Simulation summary

With PW91, we obtain for the (11-20) surface of TaGe2Sb [R3m] (3.7 Å film) (remark: doubtful: it includes the strain energy of another functional's geometry) a specific surface energy of 0.67 J m⁻².
With LDA, we obtain for a nanosheet of VHf₂Se₆ [C2/m, #12] (1-layer slab) a total magnetic moment per atom of 0.13 μB/atom.
With r2SCAN, we obtain for the Nb_Ti defect in rock-salt TiN (6.25% Nb-doped) a N(E) within ~0.4 eV of E_F of 0.399 states/eV per atom.
With r²SCAN+rVV10, we obtain for the Si_Sn⁰ defect in SnSi₅C₆ [P3m1, #156] (relative to the pure elements, supercell of 48 atoms) (remark: doubtful: it includes the strain energy of another functional's geometry) a ΔE_f of -3.41 eV.